{"compound": "missing O atom with F added, near the boundary of amorphous Al2O3 on amorphous SiO2", "system": "a-SiO2 side of interface 1, d = 0.5 Å", "method": "r²SCAN", "remark": "one site in one model; includes a wider rearrangement of the stack; not checked against measurements", "binding energy of F relative to interstitial F at 4.7 Å into the amorphous SiO2, positive for bound, E_F at the a-Al2O3 midgap [eV]": 3.04, "fluorine binding energy with respect to interstitial F 4.7 Å into amorphous SiO2 (positive = bound), Fermi level at the conduction-band minimum of amorphous Al2O3 [eV]": 0.61}